DFT results

Within r2SCAN+rVV10, the reaction MoO2Cl* + H2 → MoHO2* + HCl on non-crystalline HfO2 with 6.7 OH nm⁻², on which O-H* + MoO2Cl2 → O-MoO2Cl* + HCl has taken place (1.19 nm² supercell) (remark: one patch of a glass that a learned potential made) is found to have a final-state (FS) bond length of the new Mo–H bond of 1.80 Å. Within r2SCAN+rVV10, the reaction MoCl4* + H2 → MoHCl3* + HCl on hydroxylated monoclinic ZrO2(-111), with 4.5 bridging OH per nm², carrying the product of MoCl5 → MoCl4* + Cl* (1.33 nm² supercell) (remark: the precursor's own reaction is doubtful; the reference surface relaxed to a lower form) is found to have a final-state (FS) bond length of the new Mo–H bond of 1.71 Å. Within r2SCAN+rVV10, the reaction MoO2Br* + H2 → MoHO2* + HBr on non-crystalline SiO2 with 4.1 OH nm⁻², on which O-H* + MoO2Br2 → O-MoO2Br* + HBr has taken place (1.45 nm² supercell) (remark: one patch of a glass that a learned potential made; the reference surface relaxed to a lower form; the slab has a lower form) is found to have a final-state (FS) bond length of the new Mo–H bond of 1.72 Å.